Calculated properties

Q: What does DFT-r2SCAN give for Mn2MoGe (I4/mmm)?
A: The volume scaling exponent of the magnetic moment is 0.98 and the bulk modulus under hydrostatic loading is 131 GPa.

Q: What does DFT-r2SCAN give for YScIr2Ge4 (Immm)?
A: The optical dielectric constant (real part, 633 nm) is 9.5 and the ε2 at 633 nm is 15.